We ran CCSD(T) with measured sublimation enthalpies on the overall reaction RhF6(g) + (3/2) CH3OH(g) = Rh(s) + (3/2) CO(g) + 6 HF(g) and found that its ΔH_r at 298 K is -9.31 eV.